Ba2MgAu3Ge4 (#115), Si_Ge (site 1 of 3), 1 in 16
functional: r²SCAN+D3(BJ)-ATM+SOC
remark: doubtful: it includes the strain energy of another functional's geometry
ΔE_sub: 0.13 eV

RuIr3 (#123), Au_Ir (next to 8 Ir and 4 Ru), 1 in 24
functional: r²SCAN
ΔE_sub: 1.42 eV

Ca5Ga (#123)
functional: PBEsol
formation energy per atom: -0.15 eV/atom

KFeMo2O8 (#164), (10-10) surface plane, 4.9 Å film
functional: vdW-DF2
remark: doubtful: it includes the strain energy of another functional's geometry
surface energy σ: 1.63 J/m2

WMo2Al8 (C2/m)
functional: r²SCAN
shortest interatomic distance: 2.543 angstrom

AgIn2AsSe2 (#119), (1 0 0) surface plane, 4.3 Å film
functional: r²SCAN+D3(BJ)-ATM
surface energy σ: 0.47 J/m2

Rb2OsF2Br4 (C2/m), Ga substituting for Os, 1 in 4
functional: r²SCAN
ΔE_sub: -2.43 eV

Fe4ZnGa (C2/m)
functional: r²SCAN
net magnetic moment μ: 1.61 μ_B/atom

Cu3Al (#156)
functional: rev-vdW-DF2
remark: doubtful: it includes the strain energy of another functional's geometry
formation energy per atom: -0.03 eV/atom
expt.: Cu3Al (phase not stated): formation enthalpy -16.8 kcal/mol (298 K)

RbMgCrBr6 (#149), (11-20) surface plane, 6.6 Å film
functional: HISS
largest atomic spin magnetic moment: 2.970 μB

Mg5CuNi2O8 (#123), Va_Ni⁰ (site 1 of 2), 32-atom cell, from the pure elements
functional: r²SCAN
remark: doubtful
ΔE_f: 1.51 eV

Y2Sc4Sn3O2 (I4/mmm), (101) surface, 4.3 Å film
functional: r²SCAN
density of states N(E) averaged over approximately E_F ± 0.2 eV: 0.931 states/eV per atom